Crystal & Symmetry & Case & Theory & Result \\
\hline
CaPtH4 & Immm & (001) surface, 10.2 Å film & PBEsol & surface formation energy 0.2 J/m^2 \\
Sc$_4$As$_3$S & Cmmm, orthorhombic & neutral antisite S on the As sublattice (site 1 of 2), 32-atom cell & OFR2 & electronic density of states near the Fermi level (within about 0.4 eV) 0.305 states/eV per atom \\